DFT results

Task: estimate the r2SCAN meta-GGA result for the (001) face of AsMgTl [#11].
Answer: ionization energy 3.56 eV